When Li5Mn6O12 (P1, no. 1) is calculated with r2SCAN+U, the net magnetic moment μ is 0.00 μB/atom. We ran r2SCAN+U on CaLaFeWO6 (P21) and found that its ρ_calc is 6.86 g cm⁻³. When ScZr3N4 (Pm-3m, no. 221) is calculated with DFT-r2SCAN, the ΔHf is -2.03 eV atom⁻¹. When the (10-11) face of La3Rh2 (R-3, no. 148) is calculated with RPBE, the CO adsorption energy (RPBE) is -1.496 eV.